DFT results

Within hybrid DFT (HSE06), Sr3ZrTiRuO9 (space group Amm2) is found to have a density of states within about 0.4 eV of the Fermi level of 0.054 states/eV per atom, a spin polarisation near the Fermi level of -100 % and a largest spin moment on one atom of 1.288 μB.
Mg2AgAu3Hg10 (space group Cm) was studied in PET-MAD-S 1.6 (machine-learned potential) (remark: without LO-TO splitting), where its highest zone-center phonon frequency equals 270 cm-1.
Within N12, Ba2ZrGeO6 (space group P4/mmm) (P4/mmm order with 33% unlike pairs) is found to have a volume of 13 Å³/atom.
PdNb2Se6 (space group C2/m) was studied in r2SCAN+D3(BJ), where its density of states within about 0.2 eV of the Fermi level equals 0.518 states/eV per atom.
Y4Ag3In (space group P4/mmm) was studied in PET-MAD-S 1.6 (machine-learned potential) (remark: without LO-TO splitting), where its highest zone-center phonon frequency equals 152 cm-1.
MnFe3Co3 (space group Fmm2) was studied in hybrid DFT (HSE06), where its net magnetic moment equals 2.6 μB/atom.
Within r2SCAN+D3(BJ), ordered Al0.25In0.75Se (space group Cm) (P1 order with 0% unlike pairs) is found to have a formation energy of -0.7 eV/atom.
ordered Ba0.5Sr0.5Se0.75Te0.25 (space group Pmmm) (-1% biaxial strain in the (001) plane) was studied in hybrid DFT (HSE06), where its calculated band gap equals 2.6 eV.
Within DFT (r2SCAN), Cs2TlBiCl6 (space group Fm-3m) is found to have a volume of 37 Å³/atom.
Within DFT (PBEsol), Co3NiAl2 (space group Cm) (+1.6% biaxial strain in the (100) plane) is found to have a density of states within about 0.2 eV of the Fermi level of 1.077 states/eV per atom, a spin polarisation near the Fermi level of -38.01 %, a largest spin moment on one atom of 1.142 μB, an energy relative to the unstrained cell of 0.857 meV/atom and a mean in-plane stress, positive in tension of 0.745 GPa.
SbGa3S4Te2 (space group Cm) was studied in hybrid DFT (HSE06), where its calculated band gap equals 1.4 eV.
Within GW (G₀W₀@PBE), Ag2PtF6 (space group P-3m1) is found to have a calculated smallest direct gap of 4.096 eV.
BaRhO6Cl (space group P312) was studied in DFT (r2SCAN) (remark: doubtful: two programs disagree under PBEsol), where its volume equals 14 Å³/atom.
C12H14Ru (space group P212121) was studied in HSE06+D3(BJ) (remark: without LO-TO splitting), where its highest zone-center phonon frequency equals 3234 cm-1.
LaCuOSe (space group P4/nmm) was studied in DD-r2SCANH, where its calculated band gap equals 2.9 eV. Experiment gives it a band gap of 2.8 eV (ZrCuSiAs type).
Within AM05, Ti2FeIr2CuGa2 (space group P-4m2) (-1% biaxial strain in the (001) plane) is found to have a net magnetic moment of 0.0 μB/atom.